According to r2SCAN+rVV10, TiNb6Se13 [P2_1/m] has a D_calc of 6.28 g cm⁻³, a decomposition energy (negative if stable) of 16 meV atom⁻¹, an E_coh of 5.10 eV/atom and a N(E_F) of 0.23 per eV per atom.